{"formula": "La2Ru2GeSi", "sg": "P4mm", "case": "point defect Al_Si, 1/4 substitution", "xc": "r2SCAN+SOC", "substitution energy [eV]": 0.9}
{"formula": "TiPo", "sg": "P63/mmc", "case": "(11-20) surface, 5.6 Å film", "xc": "PBEsol", "near-Fermi-level density of states (DOS, window half-width ≈ 0.4 eV) [states/eV per atom]": 1.126}